compound, symmetry, case, functional, result
Ru2IrNi, Pmm2, +0.5% uniaxial strain along [100], PET-OMat-S (machine-learned potential), volume 13.4 Å³ per atom
WFeO3F2, "Cmcm, no. 63", -, r2SCAN, net magnetic moment 0.00 μB per atom